Calculated properties

SiH3(NiPr2) on the 2×1 reconstructed Si(100) surface terminated by one H per dimer atom, adsorbed as the whole molecule, 0.85 per square nanometre; r²SCAN+rVV10; E_def(surface) 0.01 eV; molecular deformation energy on adsorption 0.00 eV; E_int between the deformed adsorbate and surface -0.44 eV; change in nonlocal dispersion energy on adsorption -0.35 eV
atomic H adsorbed on dried amorphous SiO2, with strained, exposed Si and 1.4 free OH per nm², at an adsorbate coverage of 0.69 per square nanometre; r²SCAN+rVV10 (remark: one small patch, and a learned potential made the glass; the surface is metastable, as it has a lower form; a bond of the surface opens); E_def(surface) 4.04 eV; E_int between the deformed adsorbate and surface -5.57 eV; change in nonlocal dispersion energy on adsorption -0.03 eV; ΔZPE_ads 0.31 eV; highest-frequency harmonic mode of the adsorbate 3650 cm^-1